{"formula": "Ba6CaAu", "sg": "I4/mmm, No. 139", "xc": "WC", "density of states within about 0.2 eV of the Fermi level [states/eV per atom]": 1.251}